DFT results

compound & space group & theory & cell volume per atom [A^3/atom] \\
\hline
trigonal MnCu$_3$Al$_6$ & P3m1 & DFT (PBEsol) & 14.5 \\
Hf2STe3 & C2/m & rVV10 & 30.6 \\
monoclinic Pb$_6$Sn$_4$S$_6$TeSe$_3$ & Cm & DFT (PBEsol) & 26.4 \\
tetragonal Au$_2$Al & I4$_1$/amd & DFT-LDA & 16.8 \\
orthorhombic Co$_2$PtCu$_2$Al$_3$ & Pmm2 & DFT (PBEsol) & 12.2 \\
tetragonal Mg$_4$NiCu & P4/mcc & r2SCAN+rVV10 & 17.2 \\
orthorhombic BaAu$_3$Tl$_3$ & Pmmn & DFT (r2SCAN) & 26.5 \\
rhombohedral Hf$_3$TiSe$_8$ & R$\bar{3}$m & rev-vdW-DF2 & 24.8 \\